Simulation summary

crystal & system & method & remark & defect-induced shift in the Hf 4f binding energy of the same atom [eV] & initial-state contribution to the Hf 4f core-level shift relative to the same atom without the defect [eV] & final-state contribution to the Hf 4f core-level shift relative to the same atom without the defect [eV] \\
\hline
amorphous SiO$_2$ with an amorphous HfO$_2$ overlayer & Hf atom (bonded to 7 O at 2.02 to 2.71 Å; bonded to the added O; 1.6 Å into the amorphous HfO2 from the interface) at interstitial O (charge 0; 1.8 Å into the amorphous HfO2 from the interface) in a stack & PBEsol ΔSCF on HSE06 geometries & atoms' shifts narrowly missed their lab check; one small model of the interface; includes a wider rearrangement of the stack; atoms move off their sites; the frozen core made Hf's shifts 21% too large in test molecules & 0.18 & 0.21 & -0.03 \\